Simulation summary

[DFT-r2SCAN] amorphous InGaZnO4 of low density (4.75 g/cm³), In atom (bonded to 5 O; 3.35 Å from the defect) at an O vacancy (charge +2; the missing O was bonded to 1 In, 1 Ga and 1 Zn; nearest metals Ga at 2.1 Å, In at 2.5 Å, Zn at 2.5 Å, In at 3.3 Å and Ga at 3.4 Å) (remark: not checked against measurements; a learned potential made the glass; without the cell's charged background, about 0.2 eV higher per unit of positive charge; with the core hole its sign may differ): initial-state In 1s binding-energy shift (relative to its element's mean in the defect-free film) = 0.34 eV, initial-state In 1s binding-energy shift (relative to the same atom without the defect) = 0.30 eV